Computed values

We ran r²SCAN on the (110) surface plane of B20 RuSi and found that its specific surface energy is 2.38 J/m².

We ran r²SCAN on the (110) surface plane of double perovskite Ba<sub>2</sub>MgMoO<sub>6</sub> and found that its specific surface energy is 1.10 J/m².

We ran r²SCAN+rVV10 on the (310) surface plane of monoclinic In<sub>2</sub>AlAsS<sub>3</sub> (space group #8) and found that its specific surface energy is 0.57 J/m².

We ran r²SCAN+rVV10 on the (110) surface of MnFe2B4 (space group Immm) and found that its specific surface energy is 2.39 J/m².

We ran r²SCAN on the (121) surface plane of tetragonal Fe-Pd compound FePd<sub>4</sub> (space group #87) and found that its specific surface energy is 1.52 J/m².

When the (310) surface plane of orthorhombic Mg<sub>2</sub>HgTe<sub>2</sub>Se (space group #36) is calculated with r²SCAN+rVV10, the specific surface energy is 0.40 J/m².

We ran r²SCAN on the (210) surface of barite-type CaSO4 (space group Pnma) and found that its specific surface energy is 0.56 J/m².

When the (010) surface plane of orthorhombic strontium manganese fluoride SrMn<sub>2</sub>F<sub>6</sub> (space group #62) is calculated with r²SCAN+U, the specific surface energy is 0.65 J/m².

We ran r²SCAN on the (010) surface plane of monoclinic K<sub>2</sub>GeOS<sub>2</sub> (space group #12) and found that its specific surface energy is 0.23 J/m².

We ran r²SCAN on the (011) surface plane of orthorhombic potassium calcium bromide K<sub>2</sub>CaBr<sub>4</sub> (space group #55) and found that its specific surface energy is 0.25 J/m².

We ran r²SCAN on the (01-12) surface of Sr3NiNb2O9 (space group P-3m1) (remark: may be polar) and found that its specific surface energy is 1.52 J/m².

When the (100) surface plane of orthorhombic lithium tin selenide Li<sub>4</sub>SnSe<sub>4</sub> (space group #62) is calculated with r²SCAN+rVV10, the specific surface energy is 0.36 J/m².

We ran r²SCAN+rVV10 on the (131) surface plane of orthorhombic Pr-Sn compound PrSn<sub>2</sub> (space group #65) and found that its specific surface energy is 0.93 J/m².

When the (102) surface plane of tetragonal Ga<sub>4</sub>SnSb<sub>2</sub>Se (space group #121) is calculated with r²SCAN+rVV10, the specific surface energy is 0.67 J/m².

We ran r²SCAN on the (001) surface of MgCd (space group Pmma) and found that its specific surface energy is 0.64 J/m².

When the (11-20) surface plane of trigonal magnesium zinc phosphide Mg<sub>2</sub>ZnP<sub>2</sub> (space group #156) is calculated with r²SCAN+rVV10, the specific surface energy is 1.02 J/m².